DFT results

With PBEsol on r2SCAN+rVV10 geometries, we obtain for a substrate-free HfO2 film 3 cation layers thick, cut parallel to the (101) plane of the non-polar Pbcn crystal (indices defined for lattice constants 4.9, 5.7, 5.2 Å, nothing adsorbed) (remark: not checked against measurements) an energy of the uncleaved crystal above the bulk monoclinic phase (space group P21/c) of 133.1 meV per cation. Calculations on an oxygen vacancy in an W(110)/m-HfO2(010)/W(110) electrode stack (monoclinic HfO2 region, 4.2 Å away from the last atomic plane of the electrode at interface 1, bonded to 3×Hf, 9.4×10¹³ cm⁻²) with r2SCAN (remark: one site in one model; not checked against measurements) yield a defect formation energy for electrons exchanged with the electrode Fermi level, with respect to O2 molecules of 6.52 eV, an energy change on transferring O from this site to an interstitial site within the gate metal (negative if favorable) of 6.81 eV and an O transfer energy from this site to the nearer interface (negative = favourable) of 1.45 eV. Calculations on a bilayer of WSSe (Se-W-S from the bottom) on MoSSe (Se-Mo-S from the bottom) sliding from AbA BaB to AbA CbC stacking (sites lettered from the bottom, anions in capitals, strained to a common lattice) with r2SCAN+rVV10 (remark: not checked against measurements) yield a switchable P_2D (half the absolute change in vertical dipole per area) of 0.061 pC/m, an interlayer binding energy Eb (AbA BaB stacking) of 22.05 meV/Å², a sliding barrier Eb from the AbA BaB state of 23.42 meV per unit cell, an interlayer sliding barrier per unit area starting from the AbA BaB configuration of 2.582 meV/Å², an energy barrier for sliding out of the AbA CbC configuration of 4.64 meV per unit cell and a peak interlayer shear stress on sliding from AbA BaB stacking of 562 MPa. Calculations on the reaction [C5H8O2]H* + RuO4 → [C5H8O2]ORuO2(OH)* at a full inhibitor layer of pivalic acid (bound by tBuCOOH + OH* → C5H9O2* + H2O; 2.8 per nm²), less one molecule per cell, on a-SiO2 slab with 4.1 surface OH per nm² (1.45 nm² surface unit cell) with r2SCAN+rVV10 (remark: not checked against measurements; one patch of a glass that a learned potential made; the slab has a lower form) yield a ΔETS (vs. separated reactants) of 0.82 eV, a transition-state energy relative to the adsorbed state of 1.38 eV and an energy change of reaction from isolated reactants to adsorbed products of -1.40 eV. With transition-state theory on HSE06-D3(BJ)//r2SCAN+rVV10, we obtain for the reaction RuCpEt(CO)2 → Ru(C5H5)Et(CO)* + CO (RuCpEt(CO)2 = dicarbonyl(cyclopentadienyl)(ethyl)ruthenium) on AlN(0001), with NH2 on three in four of the top Al atoms and NH3 on the rest (1.00 nm² cell, gas at 10 Pa) (remark: r2SCAN+rVV10 missed its lab check on sticking probabilities; a lower path may exist; the polar slab has an unscreened field) a log10 of the site-normalised net rate (s⁻¹) at 150 °C, parallel reactions not considered of -18.7, a log10 of the site-normalised net rate (s⁻¹) at 250 °C, parallel reactions not considered of -15.1, a log10 of the site-normalised net rate (s⁻¹) at 350 °C, parallel reactions not considered of -12.7 and a log10 of the site-normalised net rate (s⁻¹) at 450 °C, parallel reactions not considered of -10.9. Calculations on the etch step *AlCl + HCl(g) → *AlCl-Cl + H (on 1 Cl) (HCl splitting its H-Cl bond) on alpha-Al2O3 (0001) after chlorination, with 5.1 singly coordinated Cl and 5.1 bridging OH per nm² (1.37 nm² supercell) with r2SCAN+rVV10 (remark: other bonds change too; the product isn't quite the equation's) yield a ΔZPE of reaction, from isolated reactants to product of 0.05 eV. With HSE06, we obtain for O vacancy in the vicinity of the a-InGaZnO4/a-Al2O3 interface (1.4 Å from interface 2 in a-Al2O3, coordinated by 3 Al) (remark: one site in one model; a nearby site is lower; a lower state of another sort isn't counted; not converged with the cell's size; a lower structure may be missing; this method missed its lab check) a U_eff (q = +1) of -1.90 eV. Calculations on fluorine interstitial migration in Al3Sc in Pm-3m (at 1 bar F2, assuming a dilute solution and no compound formation) with RPBE + harmonic transition-state theory on rescaled r2SCAN geometries and vibrations (remark: not checked against measurements; beyond the dilute limit, so only a formal value) yield a log₁₀ of the permeability Φ (atoms m⁻¹ s⁻¹) at 100 °C of 33.2, a log₁₀ of the permeability Φ (atoms m⁻¹ s⁻¹) at 400 °C of 26.7 and a log₁₀ of the permeability Φ (atoms m⁻¹ s⁻¹) at 800 °C of 23.8. With PBE0-D3(BJ)//ωB97X-D3(BJ), we obtain for cleavage of the Rh(OH)–F bond in gas-phase RhF(OH) (remark: not checked against measurements) a BDE at 0 K of 4.36 eV. With transition-state theory on r2SCAN+rVV10 (no better than guessing on published processes), we obtain for the initial uptake of tetrakis(ethylmethylamido)hafnium after the inhibitor butylphosphonic acid (100 Pa; a full layer wherever it stays) on bare Cu(111) versus amorphous SiO2 with 4.1 OH per nm² (precursor at 10 Pa) (remark: this method missed its lab check on sticking probabilities; first steps on ideal surfaces, not a film's selectivity; one patch of a glass that a learned potential made; the slab has a lower form; this approach missed its lab check on selectivity; uptake on Cu(111) is rough; uptake on SiO2 is rough) a log10 of the uptake rate ratio of Cu(111) to SiO2 at 150 °C of -41.6, a log10 of the uptake rate ratio of Cu(111) to SiO2 at 250 °C of -33.0 and a log10 of the uptake rate ratio of Cu(111) to SiO2 at 350 °C of -27.1. With PBE0-D3(BJ)//ωB97X-D3(BJ), we obtain for gaseous Y(tBu)Cl2 (name: (tert-butyl)dichloroyttrium) (remark: not checked against measurements) a VIE of 7.92 eV, an adiabatic IP of 7.13 eV, an electron affinity (vertical) of 0.77 eV, an EA_adiab of 1.14 eV and an anion VDE of 1.29 eV. Calculations on V_O defect in amorphous In-Ga-Zn oxide, In/Ga/Zn = 2/1/3 (162-atom supercell, sample 3) with HISS + transition-state theory with r2SCAN prefactors (remark: a learned potential made the glass; not checked against measurements; a lower path may be missing) yield a log10 of the defect diffusion coefficient in cm²/s for charge state +2 at 100 °C of -21.5, a log10 of the defect diffusion coefficient in cm²/s for charge state +2 at 200 °C of -17.3, a log10 of the defect diffusion coefficient in cm²/s for charge state +2 at 300 °C of -14.5 and a log10 of the defect diffusion coefficient in cm²/s for charge state +2 at 400 °C of -12.6. With scalar-relativistic Hartree-Fock, we obtain for the In–Os pair (neutral atoms, isolated) (for the lowest-energy unrestricted determinant found) (remark: unlike r2SCAN's) a Nα − Nβ at R = 1.5 Å of 3 and a Nα − Nβ at R = 1.6 Å of 3. With harmonic transition-state theory on rev-vdW-DF2, we obtain for the dissociation of adsorbed CH3CH(C)NCHCNC(CH2)CH2 into adsorbed CH3CH(C)NCHCNC(CH)CH2 and H on Ni(111) (remark: this method missed its lab check on barriers) a log10 kf(200 °C) in s⁻¹ of 3.6, a log10 kf(300 °C) in s⁻¹ of 5.4, a log10 kf(400 °C) in s⁻¹ of 6.6 and a base-10 logarithm of the per-site reverse rate constant in s⁻¹ at 300 °C and unit coverages of 8.1. With r2SCAN+rVV10, we obtain for Ti-alloyed polar Pca2₁ HfO2 with Ti on 6.25% of cation sites ((111) film, εxx = εyy = 0%, single SQS cell (Hf30Ti2O64), lowest unconstrained switching pathway found, 32 f.u. switched) (remark: not checked against measurements) a polarisation switching barrier of 51.1 meV per formula unit. With HISS, we obtain for O interstitial in amorphous In-Ga-Zn-O (In:Ga:Zn = 3:1:1) (peroxo site, q = 0 geometry: d(O–Ga) = 1.89 Å, d(O–In) = 2.23 Å, d(O′–Zn) = 2.03 Å, d(O′–In) = 2.24 Å) (remark: a learned potential made the glass; not checked against measurements, and a related check on crystals missed; one site in one model) an Ec − ε(0/2−) of 0.74 eV and an ε(0/2−) − Ev of 2.48 eV. Calculations on a Zn atom (bonded to 4 O; 3.66 Å from the defect) at interstitial H (charge +1; as a hydroxyl; nearest metals Ga at 2.4 Å, Ga at 2.7 Å, In at 2.7 Å, Zn at 2.8 Å and Ga at 2.9 Å) in amorphous oxide with a metal composition of In:Ga:Zn = 2:3:1 with r2SCAN (remark: not checked against measurements; a learned potential made the glass; without the cell's charged background, about 0.2 eV higher per unit of positive charge; with the core hole its sign may differ) yield a Zn 1s BE shift (initial state only) vs. mean Zn BE of the defect-free film of 0.27 eV and a defect-induced initial-state shift in the Zn 1s binding energy of the same atom of 0.00 eV. With r2SCAN + Boltzmann transport with a constant relaxation time, we obtain for Rb2Hg7 in P-3m1 (r2SCAN structure) (remark: this method missed its lab check on Hall coefficients for a constant mean free path) an initial slope dρ_H/dB of the ordinary Hall resistivity for B ∥ a at 295 K (negative if electron-like) of -3.51 ×10⁻¹⁰ m³/C, an ordinary weak-field Hall coefficient at 295 K with the field along the c axis (negative for electron-like carriers) of 5.25 ×10⁻¹⁰ m³/C and an ordinary RH at 295 K (low-field limit, directional average, negative if electron-like) of -0.592 ×10⁻¹⁰ m³/C. With detailed balance with unit sticking on r2SCAN+rVV10//rev-vdW-DF2, we obtain for SiI2 adsorbed on Si-terminated TaSi2(10-12) (remark: the same calculation in rev-vdW-DF2 missed its lab check on binding energies; some starts fell apart, so it may be short-lived) a log10(k_des/s⁻¹) at 200 °C of -9.0, a log10(k_des/s⁻¹) at 300 °C of -4.5 and a log10(k_des/s⁻¹) at 400 °C of -1.3. With rev-vdW-DF2, we obtain for CH3OH adsorbed on Mo/N-terminated β-Mo2N(001) (remark: this method missed its lab check) a chemisorption or physisorption energy (negative if bound) of -0.99 eV and a reaction energy to form it from the gases CH4, H2O and H2 of 0.19 eV. With HSE06, we obtain for Re on W's site beside O on Se's site in free-standing monolayer 2H-WSe2 (remark: such sites, shapes and spins missed their lab check) a shortest Re–O bond length, charge state 0 of 2.06 angstrom, a net Bader charge of Re in the 0 charge state of 0.88 e, a shortest O–W bond length, charge state 0 of 2.04 angstrom, a net Bader charge of O in the 0 charge state of -1.12 e, a net spin magnetic moment (q = -1) of 0.0 μB and a shortest Re–O bond length, charge state -1 of 2.06 angstrom. Calculations on the In–Pt pair (neutral atoms, isolated) (lowest-lying state found, central collision (b = 0), energy in the centre-of-mass frame) with scalar-relativistic Hartree-Fock (remark: not checked against measurements; lacks spin-orbit coupling, which matters here) yield a distance of closest approach r0 at E = 1 eV of 2.062 angstrom, a distance of closest approach r0 at E = 3 eV of 1.973 angstrom, a distance of closest approach r0 at E = 10 eV of 1.769 angstrom, a distance of closest approach r0 at E = 30 eV of 1.543 angstrom, a distance of closest approach r0 at E = 100 eV of 1.264 angstrom and a distance of closest approach r0 at E = 300 eV of 1.006 angstrom. Calculations on the 14 O atoms (those within 4 Å of the defect) at an O vacancy holding one H (charge +1; as H on metal; the missing O was bonded to 4 In; nearest metals In at 1.8 Å, In at 2.6 Å, In at 2.6 Å, In at 3.6 Å and In at 3.6 Å) in amorphous In2O3 (a-In2O3) with r2SCAN (remark: not checked against measurements; a learned potential made the glass; includes a lasting rearrangement of the glass; without the cell's charged background, about 0.2 eV higher per unit of positive charge) yield a mean initial-state chemical shift in O 1s binding energy with respect to the same sites in the defect-free host of -0.09 eV. Calculations on the etch step (*Si)3Si(CH3) + H2O(g) → (*Si)3Si(OH) + CH4(g) (H2O replacing CH3) on Si(111), with one CH3 on each top Si atom (surface unit cell of 1.15 nm²) with rev-vdW-DF2//r2SCAN+rVV10 (remark: not checked against measurements) yield an adsorption energy E_ads prior to reaction, with negative values for exothermic adsorption of -0.10 eV, a reaction energy from the separated reactants to the separated products of -0.90 eV, an E(adsorbed products) − E(separated reactants) of -1.01 eV and a ΔE_des of the gaseous product of 0.12 eV. With optB88-vdW on rev-vdW-DF2 geometries, we obtain for an ordered monolayer of the sulfonic acid C8H18O3S (R-SO3H → RSO3* + H*, R = octyl, H* on a surface anion) on bare Cu2O(111) surface (molecular coverage 3.23 nm⁻², 1 per periodic cell) (remark: this kind of calculation missed its lab check; such changes were mostly too negative; a non-stoichiometric surface may be more stable; includes a rearrangement of the surface) a work function change upon coating (vacuum level shift, no band bending) of -0.79 eV. With r2SCAN+rVV10//rev-vdW-DF2, we obtain for the reaction H2* → 2 H* on Si-terminated C49-TiSi2(021) (axes a < c < b) (remark: not checked against measurements) a ΔE_rxn (species adsorbed separately) of -0.99 eV. With PBE0-D3(BJ)/SMD//B3LYP-D4, we obtain for Y–O bond cleavage in YF2(H2O)-OY(OH)2(H2O) (a cluster model of Y2O3) by HF2⁻ in aqueous solution (3 additional explicit waters, etchant concentration 1 mol/L, via initial coordination of the entering group to the metal) (remark: this method missed its lab check; rough, as its top isn't a saddle; the metal has fewer neighbors than in many solids, so may react far more easily than its film; the metal may hold too few waters; ωB97M-V's barriers on metals are below measured ones; forms with a further bridge, which can be much lower, were left out) an effective activation Gibbs energy at 25 °C (maximum rise above the lowest preceding minimum, reactants included) of 30.9 kJ/mol and a log10 k (Eyring, per bond, k in s⁻¹, 25 °C, 1 M etchant) of 7.4. Calculations on rock salt AlN with Y on 4.17% of the cation sites (stress-free, one quasi-random Al46Y2N48 cell) with LDA (remark: the same calculation in r2SCAN+rVV10 missed its lab check) yield a relative energy (wurtzite phase = 0) of 221.5 meV per formula unit. Calculations on the gas-phase reaction SiCl3(OAc) → SiCl3 + OAc with a collision-limit estimate on ωB97M-V//PBE0-D3(BJ) (remark: not checked against measurements) yield a common logarithm of an upper bound on the high-pressure-limit rate constant in s⁻¹ at 200 °C of -34.7, a common logarithm of an upper bound on the high-pressure-limit rate constant in s⁻¹ at 300 °C of -25.2 and a common logarithm of an upper bound on the high-pressure-limit rate constant in s⁻¹ at 400 °C of -18.5. Calculations on the dissociation of adsorbed NH2NH into adsorbed NH2N and H on Mo(110) with optB88-vdW//rev-vdW-DF2 (remark: the same calculation in rev-vdW-DF2 missed its lab check) yield a forward activation barrier from the adsorbed reactant of 1.08 eV. Calculations on thermal ALD of Ru on Ru(0001) from Ru(EtCp)(dmpd), then CH3CH2I, then H2 (doses: 10 Pa for 2 s then 100 Pa for 10 s then 100 Pa for 10 s, with 5 s purges, dmpd: 2,4-dimethylpentadienyl) with a mean-field microkinetic model on optB88-vdW//rev-vdW-DF2 (worse than guessing on published processes) (remark: this model missed its lab check; the model has no sink for the precursor's carbon, so any that stays limits growth; self-limited growth, with solid C favoured) yield a net number of Ru atoms deposited per unit area per cycle at 400 °C of 0.15 atoms/nm². With HSE06 on r2SCAN geometries, we obtain for an H atom (neighbours Ga at 1.64 Å (which has 3 O), Ga at 1.86 Å (4 O), Zn at 2.18 Å (4 O); nearest O at 2.49 and 2.55 Å) at an O vacancy holding two H (charge +2; as one H on metal and a hydroxyl; the missing O was bonded to 2 Ga and 1 Zn; nearest metals Ga at 1.8 Å, Ga at 1.9 Å, Zn at 2.1 Å, Ga at 2.5 Å and Ga at 3.7 Å) in amorphous oxide with a metal composition of In:Ga:Zn = 2:1:1 (remark: such values missed their lab check, which had only other elements; a learned potential made the glass) a ²H quadrupole coupling constant C_Q of 0.086 MHz and a quadrupolar asymmetry of 0.16.